HSE06@PBE predicts that N<sub>i</sub><sup>0</sup> in ordered Ge<sub>0.5</sub>Si<sub>2.5</sub>N<sub>4</sub> in Pm, monoclinic (28-site supercell) has a calculated HOMO-LUMO gap of 2.719 eV, a net spin magnetization integrated over the cell of 1 μ_B and a largest on-site spin moment of 0.296 μ_B.

LDA predicts that Te substituting for As (site 6 of 6) in In3Ga2AlAs6 in P3m1 (1 in 18) has a calculated HOMO-LUMO gap of 0.000 eV.

GGA-PBE gives Se<sub>Te</sub> (site 1 of 4) in ordered Cd<sub>0.75</sub>Hg<sub>0.25</sub>Te in R3m, rhombohedral (sublattice concentration 1/16) a calculated HOMO-LUMO gap of 0.000 eV.

GGA-PBEsol gives a neutral H interstitial in SrAgAs in P63/mmc (24-atom cell) a calculated HOMO-LUMO gap of 0.000 eV.

LDA predicts that Te<sub>i</sub><sup>0</sup> in Cd<sub>2</sub>Sb<sub>2</sub>Te<sub>5</sub> in P-3m1, trigonal (36-site supercell) has a calculated HOMO-LUMO gap of 0.000 eV.

r2SCAN+rVV10 gives As<sub>Se</sub> (3-fold site) in GeSb<sub>2</sub>Se<sub>2</sub>Te<sub>2</sub> in R3m, rhombohedral (with 5.56% arsenic) a calculated HOMO-LUMO gap of 0.000 eV.

PW91 predicts that Ge<sub>Zr</sub><sup>0</sup> in ZrGeTe<sub>4</sub> in Cmc2<sub>1</sub>, orthorhombic (36-site supercell) has a calculated HOMO-LUMO gap of 0.000 eV.

LDA predicts that a neutral F vacancy in RbSbF6 in R-3 (24-atom cell) has a calculated HOMO-LUMO gap of 0.360 eV.

PW91 predicts that Sc<sub>5</sub>YN<sub>6</sub> in P2/m, monoclinic has a calculated HOMO-LUMO gap of 0.000 eV.

HSE06@PBE predicts that C<sub>N</sub> (next to 3 Si) in ordered Ge<sub>1.5</sub>Si<sub>1.5</sub>N<sub>4</sub> in R3, rhombohedral (sublattice concentration 1/16) has a calculated HOMO-LUMO gap of 2.205 eV, a net spin magnetization integrated over the cell of 1 μ_B and a largest on-site spin moment of 0.218 μ_B.

WC predicts that V<sub>Si</sub><sup>0</sup> in B20 cobalt monosilicide in P2<sub>1</sub>3, cubic (32-site supercell) (remark: doubtful: the moment doesn't fit the electron count, so bands are partly filled on this k-mesh) has a calculated HOMO-LUMO gap of 0.000 eV.

GGA-PBEsol predicts that Li substituting for Mg (7-fold site) in Mg3Sb2 in P-3m1 (1 in 18) has a calculated HOMO-LUMO gap of 0.000 eV.

PBE+D3(BJ) predicts that ordered Sb<sub>2</sub>Te<sub>2.5</sub>Se<sub>0.5</sub> in P1, triclinic has a calculated HOMO-LUMO gap of 0.156 eV.

LDA predicts that ordered Sn<sub>0.125</sub>Si<sub>0.375</sub>Ge<sub>0.5</sub> in Amm2, orthorhombic (at a (001) biaxial strain of +2.4%) has a calculated HOMO-LUMO gap of 0.065 eV.

optB88-vdW gives V<sub>Si</sub><sup>0</sup> (next to 4 Ge) in ordered Ge<sub>0.375</sub>Si<sub>0.625</sub> in Amm2, orthorhombic (32-site supercell) a calculated HOMO-LUMO gap of 0.000 eV.

rev-vdW-DF2 gives V<sub>Te</sub><sup>0</sup> (site 4 of 4) in ordered MoS<sub>0.5</sub>Se<sub>0.5</sub>Te in P3m1, trigonal (36-site supercell) a calculated HOMO-LUMO gap of 0.000 eV.

GGA-PBEsol gives As<sub>Te</sub> (6-fold site) in a sheet of Sc<sub>2</sub>Te<sub>3</sub> (scandium sesquitelluride) (with 8.33% arsenic) (remark: doubtful: the moment doesn't fit the electron count, so bands are partly filled on this k-mesh) a calculated HOMO-LUMO gap of 0.000 eV.

GGA-PBE predicts that V<sub>O</sub><sup>0</sup> (site 2 of 2) in Ti<sub>3</sub>O in P-31c, trigonal (48-site supercell) has a calculated HOMO-LUMO gap of 0.000 eV.

GGA-PBE gives Al<sub>Ga</sub> in ordered In<sub>0.75</sub>Ga<sub>0.25</sub>N in P3m1, trigonal (sublattice concentration 1/4) a calculated HOMO-LUMO gap of 0.000 eV.

GGA-PBE predicts that Se<sub>i</sub><sup>0</sup> in ordered Hf<sub>0.25</sub>Zr<sub>0.75</sub>S<sub>0.25</sub>Se<sub>1.75</sub> in P3m1, trigonal (36-site supercell) has a calculated HOMO-LUMO gap of 0.150 eV.

GGA-PBEsol gives V<sub>B</sub><sup>0</sup> (next to 5 B and 1 C) in rhombohedral tetraboron carbide (60-site supercell) a calculated HOMO-LUMO gap of 0.050 eV.

optB88-vdW predicts that ordered In<sub>0.6</sub>Al<sub>0.4</sub>As<sub>0.4</sub>Sb<sub>0.6</sub> in Imm2, orthorhombic has a calculated HOMO-LUMO gap of 0.000 eV.

r2SCANh gives Se<sub>S</sub> in černýite (copper cadmium tin sulphide) (sublattice concentration 1/16) a calculated HOMO-LUMO gap of 0.888 eV.

GGA-PBEsol predicts that O<sub>P</sub> (site 1 of 4) in SnCu<sub>4</sub>P<sub>10</sub> in R3m, rhombohedral (sublattice concentration 1/20) has a calculated HOMO-LUMO gap of 0.000 eV.

GGA-PBE gives Sn<sub>Si</sub> in Si (elemental silicon) in Ia-3, cubic (sublattice concentration 1/32) a calculated HOMO-LUMO gap of 0.000 eV.

PBE0@PBE predicts that In<sub>Sn</sub> in γ-tin difluoride in P4<sub>1</sub>2<sub>1</sub>2, tetragonal (with 25% indium) has a calculated HOMO-LUMO gap of 2.003 eV, a net spin magnetization integrated over the cell of 1 μ_B and a largest on-site spin moment of 0.291 μ_B.

HSE predicts that N<sub>O</sub> (site 2 of 8) in ordered Cd<sub>0.5</sub>Zn<sub>0.5</sub>O in P3m1, trigonal (with 12.5% nitrogen) has a calculated HOMO-LUMO gap of 0.000 eV.

GGA-PBE gives Ag<sub>Cd</sub> in rock-salt cadmium monosulfide in Fm-3m, cubic (sublattice concentration 1/16) a calculated HOMO-LUMO gap of 0.000 eV.

GGA-PBE predicts that Ge<sub>P</sub> (next to 1 Al and 3 In) in ordered In<sub>0.75</sub>Al<sub>0.25</sub>P<sub>0.5</sub>As<sub>0.5</sub> in R3m, rhombohedral (with 25% germanium) has a calculated HOMO-LUMO gap of 0.000 eV.

RPBE predicts that V<sub>Sn</sub><sup>0</sup> (next to 1 Ge and 3 Si) in ordered Sn<sub>0.5</sub>Ge<sub>0.25</sub>Si<sub>0.25</sub> in P3m1, trigonal (32-site supercell) has a calculated HOMO-LUMO gap of 0.000 eV.

GGA-PBEsol gives Bi<sub>Si</sub> (site 1 of 2) in ordered Sn<sub>0.2</sub>Si<sub>0.3</sub>Ge<sub>0.5</sub> in Cm, monoclinic (sublattice concentration 1/9) a calculated HOMO-LUMO gap of 0.000 eV.

WC gives Zn<sub>Ag</sub> in tetragonal AISe (with 12.5% zinc) a calculated HOMO-LUMO gap of 0.000 eV.